Simulation summary

wurtzite BeO in P63mc, B on Be's site next to B on Be's site, charge 0, atom: O with 1 B at 1.40 Å and 2 Be at 1.57 to 1.58 Å, 1.4 Å from the defect | r2SCAN ΔSCF (remark: such values missed their lab check) | O 1s BE shift vs. pristine crystal -0.69 eV | O 1s BE shift due to initial-state effects, relative to the perfect lattice -0.68 eV | screening contribution to the O 1s binding-energy shift with respect to the pristine crystal -0.01 eV
rutile GeO2 in P42/mnm, Sb on Ge's site next to a vacancy of O, charge +1, atom: O with 2 Ge at 1.86 Å and 1 Sb at 2.03 Å, 2.0 Å from the defect | r2SCAN ΔSCF (remark: such values missed their lab check) | O 1s BE shift vs. pristine crystal 0.23 eV | O 1s BE shift due to initial-state effects, relative to the perfect lattice 0.36 eV | screening contribution to the O 1s binding-energy shift with respect to the pristine crystal -0.13 eV
GaN capped with SiO2 on its polar surfaces, O atom (bonded to 2 Si at 1.57 to 1.68 Å with an angle of 132°; 2.9 Å from the defect's centre; 3.2 Å into the amorphous SiO2 from the interface at the Ga face (0001) of GaN) at an O vacancy (charge +2; 0.7 Å into the amorphous SiO2 from the interface at the Ga face (0001) of GaN) in a stack | HSE06 ΔSCF (remark: atoms' shifts narrowly missed their lab check; one small model of the interface) | O 1s BE shift (reference: mean peak position inside the amorphous SiO2, defect absent) 2.13 eV
SiO2 on Si0.75Ge0.25(001) pseudomorphic to Si, O atom (bonded to 2 Si at 1.62 to 1.66 Å with an angle of 129°; 5.2 Å from the defect's centre; 0.8 Å into the amorphous SiO2 from the interface) at interstitial H (charge 0; spin moment 1 μB; 0.9 Å into the amorphous SiO2 from the interface) in a stack | PBEsol ΔSCF on HSE06 geometries (remark: atoms' shifts narrowly missed their lab check; one small model of the interface; the alloy is an ordered stand-in; the mean of any spin-split line) | change in the same atom's O 1s binding energy on introducing the defect -0.10 eV
amorphous Ga-Zn oxide (Ga:Zn = 2:1), O atom (neighbours Ga at 1.81 Å (which has 4 O), Ga at 1.90 Å (3 O), Zn at 1.90 Å (4 O); 2.82 Å from the defect) at an O vacancy holding one H (charge -1; as H on metal; the missing O was bonded to 2 Ga and 1 Zn; nearest metals Ga at 1.6 Å, Zn at 1.8 Å, Ga at 3.1 Å, Zn at 3.4 Å and Ga at 3.5 Å) | r2SCAN ΔSCF (remark: not checked against measurements; a learned potential made the glass; metals trap two of the electrons; without the cell's charged background, about 0.2 eV higher per unit of positive charge) | O 1s XPS binding energy shift vs. the mean over O atoms in the defect-free film -0.64 eV
clean TiN(100), O atom (bonded to C, and to Ti of the surface) of intact adsorbed COS, at a coverage of 0.86/nm² | r2SCAN ΔSCF on r2SCAN+rVV10 geometries (remark: not checked against measurements) | O 1s binding energy shift relative to O bonded to C in gas-phase COS (work function of the adsorbate-free surface added) -6.41 eV | O 1s BE shift, initial-state part (adsorbate-free surface WF added, reference: O bonded to C in gas-phase COS) -2.94 eV | O 1s BE shift due to final-state effects, referenced to O bound to C in COS vapor (WF of the adsorbate-free surface added to the BE) -3.47 eV
a-In-Zn-O (cation ratio In:Zn = 5:1), O atom (neighbours In at 2.06 Å (which has 5 O), Zn at 2.10 Å (4 O), Zn at 2.15 Å (5 O), In at 2.29 Å (5 O); 2.8 Å from the defect) at an O vacancy (charge +2; the missing O was bonded to 2 In and 1 Zn; nearest metals Zn at 2.3 Å, In at 2.5 Å, In at 2.9 Å, Zn at 3.2 Å and In at 3.2 Å) | r2SCAN ΔSCF (remark: not checked against measurements; a learned potential made the glass; without the cell's charged background, about 0.2 eV higher per unit of positive charge) | O 1s XPS binding energy shift vs. the mean over O atoms in the defect-free film 0.22 eV
a-In–Ga–Zn–O with cation ratio In:Ga:Zn = 2:1:2, O atom (neighbours Ga at 1.89 Å (which has 5 O), Zn at 2.07 Å (3 O), Zn at 2.07 Å (4 O), Zn at 2.12 Å (5 O), Zn at 2.32 Å (4 O); 3.16 Å from the defect) at an O vacancy (charge 0; the missing O was bonded to 1 Ga and 3 Zn; nearest metals Zn at 1.2 Å, Ga at 1.9 Å, Zn at 2.3 Å, Zn at 2.6 Å and Zn at 3.6 Å) | HSE06 ΔSCF on r2SCAN geometries (remark: not checked against measurements; a learned potential made the glass) | O 1s XPS binding energy shift vs. the mean over O atoms in the defect-free film 0.01 eV
a-In–Ga–Zn–O with cation ratio In:Ga:Zn = 3:1:1, O atom (neighbours In at 2.04 Å (which has 6 O), In at 2.10 Å (5 O), In at 2.10 Å (6 O); 2.81 Å from the defect) at an O vacancy holding one H (charge +1; as H on metal; the missing O was bonded to 2 In, 1 Ga and 1 Zn; nearest metals Ga at 1.7 Å, In at 2.2 Å, In at 2.3 Å, Zn at 2.7 Å and Ga at 3.2 Å) | r2SCAN ΔSCF (remark: not checked against measurements; a learned potential made the glass; includes a lasting rearrangement of the glass; without the cell's charged background, about 0.2 eV higher per unit of positive charge) | O 1s XPS binding energy shift vs. the mean over O atoms in the defect-free film -0.67 eV
a-In-Zn-O (cation ratio In:Zn = 1:3), O atom (neighbours Zn at 1.88 Å (which has 4 O), Zn at 1.91 Å (3 O), Zn at 1.97 Å (4 O); 2.32 Å from the defect) at an O vacancy with one H 3.4 Å away (charge -1; as H on metal; the missing O was bonded to 4 Zn; the metals nearest to the vacant site are In at 1.8 Å, Zn at 1.9 Å, Zn at 1.9 Å, Zn at 2.7 Å and Zn at 3.1 Å) | r2SCAN ΔSCF (remark: not checked against measurements; a learned potential made the glass; it may ionize in a larger cell; metals trap two of the electrons, and in HSE06 such forms are almost never as stable as charge +1; without the cell's charged background, about 0.2 eV higher per unit of positive charge) | O 1s XPS binding energy shift vs. the mean over O atoms in the defect-free film -1.33 eV
a-Hf0.5Zr0.5O2/a-SiO2 stack, O atom (bonded to 1 Si at 1.64 Å and 2 Hf at 2.15 to 2.27 Å; 2.6 Å from the defect's centre; 0.2 Å into the amorphous SiO2 from the interface) at interstitial H (charge -1; 0.5 Å into the amorphous SiO2 from the interface) in a stack | r2SCAN ΔSCF on HSE06 geometries (remark: atoms' shifts narrowly missed their lab check; one small model of the interface; includes a wider rearrangement of the stack; includes this model's interface dipole) | O 1s BE shift (reference: mean peak position inside the amorphous Hf0.5Zr0.5O2, defect absent) 0.92 eV
a-SiO2/a-InGaZnO4 stack, O atom (bonded to 2 Si at 1.79 to 1.91 Å and 1 In at 2.19 Å; 2.4 Å from the defect's centre; 0.4 Å into the amorphous SiO2 from the interface) at interstitial O (charge -2; 1.6 Å into the amorphous SiO2 from the interface) in a stack | HSE06 ΔSCF (remark: atoms' shifts narrowly missed their lab check; one small model of the interface; includes a wider rearrangement of the stack; atoms move off their sites) | change in the same atom's O 1s binding energy on introducing the defect -2.66 eV